Simulation summary

intermetallic PdZnIn<sub>4</sub> (P4/mmm); PET-OMat-S (machine-learned potential); E<sub>form</sub> -0.21 eV per atom